- Al_Si defect near the polar-face SiO2/4H-SiC interface, 1.3 Å into the amorphous SiO2 from interface 2, the C face, (000-1), of 4H-SiC against SiO2, at a site bonded to 1 C + 3 O: r²SCAN (remark: one site in one model; the same calculation in HSE06 missed its lab check) effective Hubbard correlation energy U of the defect at charge 0 0.54 eV
- interstitial H near the interface of Al2O3 on 4H-SiC(0001), 2.5 Å into the 4H-SiC from interface 2, the C face, (000-1), of 4H-SiC against Al2O3, bonded to 1 C + 1 Si at charge +1, bonded to 1 C at charge -1: r²SCAN (remark: one site in one model; the same calculation in HSE06 missed its lab check) effective Hubbard correlation energy U of the defect at charge 0 -0.01 eV
- Hf on Si's site near the interface of HfO2 on Si(001), 1.3 Å into the Si from interface 2, the lower (001) face of Si against HfO2, at a site bonded to 4 Si: HISS (remark: one site in one model; includes a wider rearrangement of the stack; not converged with the cell's size; its depth differs with its charge) effective Hubbard correlation energy U of the defect at charge +1 -1.19 eV
- an O vacancy near the interface of amorphous SiO2 on β-Ga2O3(-201), 3.0 Å into the β-Ga2O3 from interface 2, at a site bonded to 4 Ga: TASK (remark: one site in one model; includes a wider rearrangement of the stack; not converged with the cell's size; the same calculation in HSE06 missed its lab check) effective Hubbard correlation energy U of the defect at charge +1 -2.14 eV
- interstitial O near the a-HfO2/a-Al2O3 interface, 4.9 Å into the amorphous Al2O3 from interface 1, bonded to 2 Al + 1 O at charge 0, bonded to 3 Al at charge -2: HISS (remark: one site in one model; the defect moves or rebonds away from this site; not converged with the cell's size; its depth differs with its charge; the same calculation in HSE06 missed its lab check) effective Hubbard correlation energy U of the defect at charge -1 -0.57 eV
- W_Hf near the a-HfO2/monolayer WS2 interface, 5.7 Å into the amorphous HfO2 from interface 1, at a site bonded to 6 O: HISS (remark: one site in one model; the same calculation in HSE06 missed its lab check) effective Hubbard correlation energy U of the defect at charge +1 0.81 eV
- interstitial O near the Al2O3/GaAs(001) interface, the GaAs being Ga-terminated, 0.5 Å into the GaAs from interface 2, the lower cation-terminated (001) face of GaAs against Al2O3, bonded to 1 As + 1 Ga at charge 0, bonded to 1 Al + 2 Ga at charge -2: HSE06 (remark: one site in one model; its depth differs with its charge; this method missed its lab check) effective Hubbard correlation energy U of the defect at charge -1 -1.47 eV
- interstitial Ga near the a-Al2O3/a-InGa3Zn2O8 interface, 5.2 Å into the amorphous Al2O3 from interface 2, bonded to 4 O at charge +3, bonded to 1 O at charge +1: HISS (remark: one site in one model; the same calculation in HSE06 missed its lab check) effective Hubbard correlation energy U of the defect at charge +2 -0.42 eV
- an O vacancy near the interface of amorphous La2O3 on amorphous SiO2, 2.9 Å into the amorphous La2O3 from interface 2, at a site bonded to 4 La: HISS (remark: one site in one model; includes a wider rearrangement of the stack; the carrier is trapped on other atoms nearby; not converged with the cell's size; a lower structure may be missing; the same calculation in HSE06 missed its lab check) effective Hubbard correlation energy U of the defect at charge +1 0.56 eV
- Se on Si's site near the interface of pseudomorphic Si0.75Ge0.25 on Si(001), 2.0 Å into the Si from interface 1, at a site bonded to 4 Si: TASK (remark: one site in one model; the same calculation in HSE06 missed its lab check) effective Hubbard correlation energy U of the defect at charge +1 0.40 eV
- near-interfacial V_Si center in a SiO2-on-Si(111) stack, 4.7 Å into the Si from interface 2, at a site bonded to 4 Si: HISS (remark: one site in one model; the same calculation in HSE06 missed its lab check) effective Hubbard correlation energy U of the defect at charge 0 0.84 eV, effective Hubbard correlation energy U of the defect at charge -1 0.66 eV
- oxygen interstitial defect in amorphous In-Ga-Zn oxide of metal composition In:Ga:Zn = 4:1:1, at a site where it rests at charge 0 as a peroxide ion, with O bonded to In at 2.15 Å, In at 2.37 Å, and O bonded to In at 2.15 Å, In at 2.28 Å, In at 2.38 Å: r²SCAN (remark: a learned potential made the glass; not checked against measurements, and a related check on crystals missed; a single hole may be bound too weakly; one site in one model; includes a lasting rearrangement of the glass) effective correlation energy U_eff -0.20 eV
- interstitial oxygen near the interfaces of a HfO2/SiO2 bilayer dielectric on Si(110), 0.7 Å into the amorphous SiO2 from interface 1, the upper (110) face of Si against SiO2, bonded to 2 Si at charge 0, bonded to 2 Si at charge -2: TASK (remark: one site in one model; its rebonding leaves an atom further out short of a bond; the defect moves or rebonds away from this site; its depth differs with its charge; the same calculation in HSE06 missed its lab check) effective Hubbard correlation energy U of the defect at charge -1 -3.07 eV
- Ga on Si's site near the interface of Si3N4 on the polar faces of Al0.25Ga0.75N, 2.8 Å into the amorphous Si3N4 from interface 2, the N face, (000-1), of Al0.25Ga0.75N against Si3N4, at a site bonded to 4 N: r²SCAN (remark: one site in one model; involves a charge at which the stack's own anions bond to each other; not converged with the cell's size; the same calculation in HSE06 missed its lab check) effective Hubbard correlation energy U of the defect at charge 0 -0.27 eV
- As vacancy near the interface of Al2O3 on As-terminated In0.5Ga0.5As(001), 6.8 Å into the In0.5Ga0.5As from interface 1, the upper As-terminated (001) face of In0.5Ga0.5As against Al2O3, at a site bonded to 2 Ga + 2 In: r²SCAN (remark: one site in one model; the same calculation in HSE06 missed its lab check) effective Hubbard correlation energy U of the defect at charge +2 -0.52 eV, effective Hubbard correlation energy U of the defect at charge +1 1.23 eV, effective Hubbard correlation energy U of the defect at charge 0 -0.05 eV
- O_i near the o-Hf0.5Zr0.5O2(100)/a-Al2O3 interface, 4.4 Å into the amorphous Al2O3 from interface 1, bonded to 3 Al at charge 0, bonded to 3 Al at charge -2: HISS (remark: one site in one model; the defect moves or rebonds away from this site; not converged with the cell's size; a charge may be bound only by the small cell; its depth differs with its charge; the same calculation in HSE06 missed its lab check) effective Hubbard correlation energy U of the defect at charge -1 -1.18 eV
- interstitial N near the a-SiO2/a-InGaZnO4 interface, 1.8 Å into the amorphous InGaZnO4 from interface 2, bonded to 1 Ga + 2 O at charge +3, bonded to 1 In + 1 O + 1 Si + 1 Zn at charge -1: HSE06 (remark: one site in one model; not converged with the cell's size; this method missed its lab check) effective Hubbard correlation energy U of the defect at charge +2 0.49 eV, effective Hubbard correlation energy U of the defect at charge +1 0.22 eV